formula; system; theory; remark; ε_r along b between E = −1 and +1 MV/cm; P_ind along b (E = 1 MV/cm, stiffer sense) [μC/cm²]; stored energy density U under an electric field of 1 MV/cm in the less polarizable sense along b [J/cm³]; induced polarization along b at 1 MV/cm for the field polarity with the larger response [μC/cm²]; b-axis energy storage density (ESD) at 1 MV/cm in the softer sense [J/cm³]
anatase TiO2 supercell of 12 formula units with 4 Ti replaced by Al and 2 O vacancies; space group P1, single quasi-random configuration, referred to ideal anatase axes with a ≤ b, one domain at 0 K, cell clamped at its stress-free size and shape; DFT-LDA; the same calculation in r2SCAN+rVV10 missed its lab check; 14.6; 1.20; 0.60; 1.21; 0.60